crystal & symmetry & case & functional & D(E) averaged from about 0.2 eV below to about 0.2 eV above EF [states/eV per atom] \\
\hline
SnSi3CGe3 (0 1 0) surface & Amm2, No. 38 & slab thickness = 8.2 Å & PBEsol & 0.383 \\